DFT results

| formula | space group | system | method | result |
|---|---|---|---|---|
| polar orthorhombic HfO2 | Pca21 | [010] axis strained uniaxially by -3% | r2SCAN | energy difference ΔE with respect to the unstrained lattice 10.81 meV/atom; axial stress under uniaxial loading (tensile positive) -9.987 GPa |
| rhombohedral BaSrAsI | R3m | (11-20) biaxial strain, ε = +0.8% | LDA | energy difference ΔE with respect to the unstrained lattice 0.806 meV/atom; average in-plane stress (σ_xx + σ_yy)/2 (tensile > 0) 0.461 GPa |
| rhombohedral ZnAlSbTe | R3m | [1-100] axis strained uniaxially by +2% | PBEsol | energy difference ΔE with respect to the unstrained lattice 2.492 meV/atom; axial stress under uniaxial loading (tensile positive) 1.405 GPa |
| tetragonal TiSiO4 | I-4 | (001) biaxial strain, ε = +1% | PBEsol | energy difference ΔE with respect to the unstrained lattice 0.981 meV/atom; average in-plane stress (σ_xx + σ_yy)/2 (tensile > 0) 0.847 GPa |
| MgZnSe2 | P-4m2 | +0.75% biaxial strain in the (001) plane | PBEsol | energy difference ΔE with respect to the unstrained lattice 0.358 meV/atom; average in-plane stress (σ_xx + σ_yy)/2 (tensile > 0) 0.431 GPa |
| cubic ordered Mg0.75Cd0.25S | P-43m | [001] axis strained uniaxially by -0.75% | PBEsol | energy difference ΔE with respect to the unstrained lattice 0.120 meV/atom; axial stress under uniaxial loading (tensile positive) -0.202 GPa |
| monoclinic ordered WSe0.25Te1.75 | Cm | [001] axis strained uniaxially by +1.6% | rVV10 | energy difference ΔE with respect to the unstrained lattice 2.370 meV/atom; axial stress under uniaxial loading (tensile positive) 1.801 GPa |
| orthorhombic ordered Sn0.5Si0.125Ge0.375 | Pmm2 | under +2.25% shear between [001] and [100] | GFN1-xTB (tight binding) | energy difference ΔE with respect to the unstrained lattice 0.436 meV/atom; shearing stress (τ) 0.393 GPa |
| cubic BAs | - | [001] axis strained uniaxially by +2% | WC | energy difference ΔE with respect to the unstrained lattice 3.989 meV/atom; axial stress under uniaxial loading (tensile positive) 4.979 GPa |
| trigonal Li3CeBi2 | P-3m1 | (10-10) biaxial strain, ε = +1.5% | PET-OMat-S (machine-learned potential) | energy difference ΔE with respect to the unstrained lattice 2.470 meV/atom; average in-plane stress (σ_xx + σ_yy)/2 (tensile > 0) 1.065 GPa |
| CaCuTeF | P4/nmm | +0.75% biaxial strain in the (001) plane | SevenNet-0 (machine-learned potential) | energy difference ΔE with respect to the unstrained lattice 0.532 meV/atom; average in-plane stress (σ_xx + σ_yy)/2 (tensile > 0) 0.578 GPa |
| tetragonal BaLaS2F | P4/nmm | (100) biaxial strain, ε = +1% | PBEsol+D3(BJ) | energy difference ΔE with respect to the unstrained lattice 1.476 meV/atom; average in-plane stress (σ_xx + σ_yy)/2 (tensile > 0) 0.939 GPa |
| trigonal InGa5As6 | P31m | +3% [11-20] uniaxial strain, lateral dimensions fixed | r2SCAN | energy difference ΔE with respect to the unstrained lattice 8.365 meV/atom; axial stress under uniaxial loading (tensile positive) 3.691 GPa |
| monoclinic Au2HgSiS3Te | Cm | (001) biaxial strain, ε = +1.5% | B3PW91 | energy difference ΔE with respect to the unstrained lattice 1.129 meV/atom; average in-plane stress (σ_xx + σ_yy)/2 (tensile > 0) 0.512 GPa |
| rhombohedral K4ZnSb2 | R-3m | (10-10) biaxial strain, ε = +1% | PET-OMAD-S+D3(BJ) (machine-learned potential) | energy difference ΔE with respect to the unstrained lattice 0.645 meV/atom; average in-plane stress (σ_xx + σ_yy)/2 (tensile > 0) 0.280 GPa |
| rhombohedral KYS2 | R-3m | +2% biaxial strain parallel to (11-20), zero out-of-plane strain | r²SCAN+D3(BJ)-ATM | energy difference ΔE with respect to the unstrained lattice 7.080 meV/atom; average in-plane stress (σ_xx + σ_yy)/2 (tensile > 0) 2.121 GPa |